Calculated properties

With ωB97M-V/SMD//B3LYP-D4, we obtain for the second transition state in the aqueous cleavage of the Al-N bond of AlCl2(H2O)-NH2 (a cluster model of AlN) by HBr (3 further explicit waters, etchant at 1 mol/L, its parts already together, a path on which the metal first binds the new group; at this point: Al-N breaks and H transfer) a Al-N Wiberg bond order (bond to the leaving group) of 0.11, an intrinsic atomic orbital charge on the central Al of 1.03 e and an intrinsic atomic orbital charge on the leaving N of -0.83 e. Calculations on the second transition state in the aqueous cleavage of the Al-N bond of Al(NH2)2(NH3)-NHAl(NH2)2(NH3) (a cluster model of AlN) by F⁻ (3 further explicit waters, etchant at 1 mol/L, a path on which the metal first binds the new group; at this point: H transfer) with ωB97M-V/SMD//B3LYP-D4 yield a Al-N Wiberg bond order (bond to the leaving group) of 0.40, an intrinsic atomic orbital charge on the central Al of 1.37 e and an intrinsic atomic orbital charge on the leaving N of -1.00 e.